First-principles data

| formula | space group | system | theory | remark | result |
|---|---|---|---|---|---|
| low-density amorphous structure of InGaZnO4 at 5.24 grams per cubic centimetre | - | O atom (neighbours Ga at 1.87 Å (which has 4 O), Zn at 2.08 Å (4 O), Zn at 2.13 Å (4 O), In at 2.19 Å (6 O)), defect-free, quenched sample 2 | r2SCAN ΔSCF | not checked against measurements; a learned potential made the glass | core-level O 1s binding-energy shift (relative to its element's mean in the defect-free film) 0.22 eV |
| reactant complex of the gas-phase abstraction Ru(PhEt)(chd) + OH → Ru(cyclo[C(CH2CH2)CHCHCHCHCH])(chd) + H2O | - | doublet; PhEt: ethylbenzene, chd: 1,3-cyclohexadiene | PW6B95-D3(BJ)//ωB97X-D3(BJ) | not checked against measurements | enthalpy at 298 K relative to the separated reactants -127.7 kJ/mol |
| m-HfO2 | - | C–H defect pair (C_O–H_i), charge 0, spin 1/2, on the O site with 3 Hf at a mean 2.08 Å, about C1 symmetry, nucleus: O with 4 Hf at 2.12 to 2.25 Å, 2.62 Å from the atom with the most spin | DFT-HSE06 | this charge is never the stable one | net p spin on the atom (in its PAW sphere) 0.017 electrons |
| isolated Rh adatom on clean, distorted cubic TaN(100) | - | unreacted with the surface | RPBE | the same calculation in r2SCAN+rVV10 missed its lab check; a soft, vacancy-free slab, unlike the real crystal | binding energy against the free atom (positive if bound) 3.85 eV |
| HCO adsorbed on Rh(111) precovered with 9.9 CO per nm² | - | 1.01 nm² cell | RPBE//rev-vdW-DF2 | the same calculation in rev-vdW-DF2 missed its lab check on clean surfaces; an adsorbed state may be short-lived | change in adsorption energy from the clean surface (positive if weaker) 0.79 eV |
| gaseous CrI3 | - | name: chromium triiodide | ωB97M-V//ωB97X-D3(BJ) | spin-contaminated | change in the cation's energy on relaxing from the neutral's geometry (the cation is rearranged) -0.48 eV |
| Ge-I | - | Au in an interstitial position (Au_i), in the growth that favours it most, with chemical potentials relative to the elements of 0 eV for Au | r2SCAN with HSE06 band edges | an unsure finite-size correction; a lower state may be missing; not checked against measurements | formation energy with Fermi level at valence band top (charge +1) 2.40 eV; formation energy with Fermi level in mid gap 2.77 eV |
| gas-phase dissociation Zr(NHMe)(OMe)3 → Zr(OMe)3 + NHMe | - | - | ωB97M-V//ωB97X-D3(BJ) | not checked against measurements | bond dissociation energy at 0 K 3.86 eV |
| a-InGaZnO (In:Ga:Zn = 1:3:2) | - | O atom (bonded to 2 Ga and 1 Zn; 3.03 Å from the defect) at interstitial H (charge -1; as a hydroxyl; nearest metals Ga at 2.4 Å, Zn at 2.5 Å, Zn at 2.5 Å, Zn at 2.7 Å and Ga at 2.7 Å) | LAK on r2SCAN geometries | such values missed their lab check; a learned potential made the glass; metals trap two of the electrons, and in HSE06 such forms are almost never as stable as charge +1; includes a lasting rearrangement of the glass | quadrupole coupling C_Q of ¹⁷O 4.74 MHz |
| the aqueous conversion of [SnF(OH)(H2O)2] (seesaw, singlet) to [SnF(OH)] (bent, singlet) | - | balanced by liquid water | ωB97M-V/SMD//B3LYP-D4 with no outer waters | not checked against measurements | standard Gibbs energy change at 25 °C 11.1 kJ/mol |
| ZrSn2 | Fddd, #70 | r2SCAN structure, axes a < b < c | r2SCAN + SOC | - | ballistic conductance per area (across the (111) plane) 0.422 ×10¹⁵ S/m² |
| gas-phase dissociative electron attachment e⁻ + AsH(OMe) → AsH⁻ + OCH3 | - | - | PBE0-D3(BJ)//ωB97X-D3(BJ) | not checked against measurements | thermochemical threshold energy at 0 K 1.64 eV |